Computed values

crystal  system  theory  remark  core-level Hf 4f7/2 binding energy (from the vacuum level of the adsorbate-free surface, calibrated to one measured line) [eV]
amorphous HfO2 with 6.7 OH per nm²  surface Hf atom (bonded to 7 O, and to Cl of the adsorbate; 3.6 Å below the adsorbate-free surface's top heavy atom) beside intact adsorbed WCl6, coverage 0.84 per nm²  r²SCAN ΔSCF on r²SCAN+rVV10 geometries  its lab check passed, but had no case like this; one small patch, and a learned potential made the glass; its calibration, in a metal, may not carry over; at best metastable, as a reacted form is lower; a bond of the surface opens; less sure for a transition metal in a compound  20.96